First-principles data

r2SCAN+rVV10 predicts that monoclinic AlCl3 (aluminium chloride) (space group C2/m) has a nearest neighbours (Al–Cl) of 2.32 Å.

r2SCAN+U predicts that Sr2CrMoO6 (space group C2/m) has an energy of formation of -2.73 eV per atom.

DFT (r2SCAN) predicts that hexagonal Tb3FeAlS7 (space group P6_3) has a highest phonon frequency of 496 cm-1, a highest longitudinal phonon frequency at gamma of 495 cm-1, a mean phonon frequency of 207 cm-1, a Debye temperature of the mean phonon frequency of 396 K, a widest phonon gap of 69 cm-1 and a zero point energy of 38.4 meV/atom.

r2SCAN + SOC gives tetragonal Cu2CdO4 (space group I4_1/a) (remark: The undoped crystal's own electrons and holes change the coefficient by 10 μV/K or more up to 10¹⁹ per cm³ at 600 K and up to 10²⁰ at 900 K, and the second set's often at heavier doping and lower temperature too. Those values, of which some even have their sign reversed, hang on the gap, and on giving electrons and holes the same relaxation time. r2SCAN usually makes a gap too narrow. HSE06 gives these bands a gap of 1.76 eV) a undoped Seebeck coefficient (a, 300 K) of -616 μV/K, a undoped Seebeck coefficient (a, 600 K) of -394 μV/K, a undoped Seebeck coefficient (a, 900 K) of -307 μV/K, a undoped Seebeck coefficient (c, 300 K) of 494 μV/K, a undoped Seebeck coefficient (c, 600 K) of 108 μV/K and a undoped Seebeck coefficient (c, 900 K) of -39 μV/K.